First-principles data

GGA-PBE gives the (11-20) face of HfMoCN (P3m1, No. 156) (7.4 Å film) a density of states within about 0.2 eV of the Fermi energy of 0.533 states/eV per atom.

GGA-PBEsol predicts that the (110) surface of RuRhGa2 (Fm-3m) (8.5 Å film) has a density of states within about 0.2 eV of the Fermi energy of 0.595 states/eV per atom.

GGA-PBE gives rutile rhodium(IV) oxide a density of states within about 0.2 eV of the Fermi energy of 0.620 states/eV per atom.

GGA-PBEsol gives the (010) face of TaWSi4 (Cmmm, No. 65) (4.0 Å film) a density of states within about 0.2 eV of the Fermi energy of 1.089 states/eV per atom.

WC gives the (010) face of InSn (C2/m, No. 12) (6.8 Å film) a density of states within about 0.2 eV of the Fermi energy of 0.471 states/eV per atom.

r²SCAN predicts that a (111)-oriented film of LiZn (about 14 Å thick, with Cu for the outermost Li) (remark: doubtful) has a density of states within about 0.2 eV of the Fermi energy of 0.315 states/eV per atom.

GGA-PBE gives the (001) face of TiCoSi (Pnma, No. 62) (10.3 Å film) a density of states within about 0.2 eV of the Fermi energy of 1.084 states/eV per atom.

GGA-PBE predicts that fcc elemental ruthenium has a density of states within about 0.2 eV of the Fermi energy of 1.052 states/eV per atom and an average band velocity magnitude at EF of 6.956 10⁵ m/s.

GGA-PBE gives the (100) surface of C54 TiSi2 (Fddd) (6.0 Å film) a density of states within about 0.2 eV of the Fermi energy of 0.704 states/eV per atom.

GGA-PBE gives hcp elemental manganese a density of states within about 0.2 eV of the Fermi energy of 1.428 states/eV per atom and an average band velocity magnitude at EF of 3.077 10⁵ m/s.

r²SCAN gives CSi7 (Cm) a density of states within about 0.2 eV of the Fermi energy of 0.032 states/eV per atom.

r²SCAN predicts that the (010) surface of VCo2NiSi2 (P21/m) (3.5 Å film) has a density of states within about 0.2 eV of the Fermi energy of 0.818 states/eV per atom.

GGA-PBEsol gives ordered Zr0.5Ti0.5Si (Pmn21, No. 31) a density of states within about 0.2 eV of the Fermi energy of 0.302 states/eV per atom.

GGA-PBE predicts that the (110) face of B2 nickel monoaluminide (8.1 Å film) has a density of states within about 0.2 eV of the Fermi energy of 0.498 states/eV per atom.

LDA gives the (100) face of TaNbN (P4/nmm, No. 129) (4.7 Å film) a density of states within about 0.2 eV of the Fermi energy of 0.808 states/eV per atom.

LDA predicts that the (11-20) face of Ge2SiC (P3m1, No. 156) (3.5 Å film) has a density of states within about 0.2 eV of the Fermi energy of 0.128 states/eV per atom.

LDA gives TiNbN2 (I41/amd, No. 141) a density of states within about 0.2 eV of the Fermi energy of 0.458 states/eV per atom.

vdW-DF gives the (10-10) surface of TaMoN2 (P-3m1) (10.0 Å film) a density of states within about 0.2 eV of the Fermi energy of 0.410 states/eV per atom.

r2SCAN+rVV10 gives NbSSe (R3m, No. 160) a density of states within about 0.2 eV of the Fermi energy of 0.854 states/eV per atom and an average band velocity magnitude at EF of 2.388 10⁵ m/s.

GGA-PBEsol gives Si2GeSn (R3m) (remark: doubtful) a density of states within about 0.2 eV of the Fermi energy of 0.070 states/eV per atom.

GGA-PBEsol gives a (10-10)-oriented film of tantalum(III) nitride (about 8 Å thick, with Mo for the outermost Ta) a density of states within about 0.2 eV of the Fermi energy of 0.593 states/eV per atom, a degree of spin polarisation around EF of -9.74 % and a maximum local spin moment of 0.341 Bohr magnetons.

PBE+D3(BJ) gives MgNSe3 (R-3) a density of states within about 0.2 eV of the Fermi energy of 0.167 states/eV per atom.

WC predicts that the (110) face of ordered Ba0.5Ca0.5Si2 (C2221, No. 20) (19.5 Å film) has a density of states within about 0.2 eV of the Fermi energy of 0.277 states/eV per atom.

r2SCAN+rVV10 gives the (010) face of Nb4CN (P21/m, No. 11) (6.2 Å film) a density of states within about 0.2 eV of the Fermi energy of 0.778 states/eV per atom.

GGA-PBEsol gives the (11-20) face of rhombohedral molybdenum diboride (9.0 Å film) a density of states within about 0.2 eV of the Fermi energy of 0.431 states/eV per atom.

GGA-PBE gives a (010)-oriented film of TiGeSi (about 9 Å thick (on the ordered crystal's own axes), with Pd for the outermost Ge) a density of states within about 0.2 eV of the Fermi energy of 0.697 states/eV per atom.

r²SCAN gives the (101) face of titanium diantimonide (I4/mcm, No. 140) (4.3 Å film) a density of states within about 0.2 eV of the Fermi energy of 0.859 states/eV per atom.

GGA-PBE gives the (100) face of Ti2CoNiSi2 (Pmn21, No. 31) (3.7 Å film) a density of states within about 0.2 eV of the Fermi energy of 0.869 states/eV per atom.

LDA predicts that a sheet of B2CTe (R3m) (1 layer) has a density of states within about 0.2 eV of the Fermi energy of 0.168 states/eV per atom.

GGA-PBE predicts that a (111)-oriented film of Ag3Au (about 9 Å thick, with Sn for the outermost Au) (remark: doubtful) has a density of states within about 0.2 eV of the Fermi energy of 0.247 states/eV per atom.

LDA gives the (110) surface of FeAl (Pm-3m) (8.0 Å film) a density of states within about 0.2 eV of the Fermi energy of 1.108 states/eV per atom, a degree of spin polarisation around EF of -60.07 % and a maximum local spin moment of 1.725 Bohr magnetons.

GGA-PBE gives TaW (Cmmm, No. 65) a density of states within about 0.2 eV of the Fermi energy of 0.756 states/eV per atom and an average band velocity magnitude at EF of 6.276 10⁵ m/s.